PBE predicts that Zr₂Al₄C₅ (R3̄m) has a net spin moment of 0.00 μB/atom. r2SCAN predicts that TiCrH₄ (I4₁/amd) has a calculated band gap of 0.00 eV.